formula & space group & theory & calculated band gap [eV] \\
\hline
CH₃NH₃TlGe₂Cl₆ & P1, no. 1 & HSE06 & 3.35 \\